Simulation summary

With LAK ΔSCF on r²SCAN geometries, we obtain for a Ti atom (bonded to 1 O at 1.89 Å and 6 N at 2.07 to 2.33 Å; bonded to the added O; 2.1 Å into the electrode from the electrode's outer plane) at interstitial O (3.2 Å into the electrode from the electrode's outer plane) in a stack of HfO2 (amorphous) contacted on both sides by TiN(001) (remark: atoms' shifts narrowly missed their lab check; one small model of the interface; the stack has a lower, rebuilt form) a ΔEB(Ti 2p) relative to the same atom in the defect-free system of 0.25 eV.